{"formula": "SnZnSrSe4", "sg": "Ama2", "xc": "r2SCAN and r2SCAN+rVV10", "remark": "signs depend on the cell's orientation", "electronic part of the linear electro-optic coefficient r51 [pm/V]": -2.80, "electronic part of the linear electro-optic coefficient r42 [pm/V]": 2.80, "electronic part of the linear electro-optic coefficient r23 [pm/V]": 3.30, "electronic part of the linear electro-optic coefficient r13 [pm/V]": -3.62, "electronic part of the linear electro-optic coefficient r33 [pm/V]": 0.33}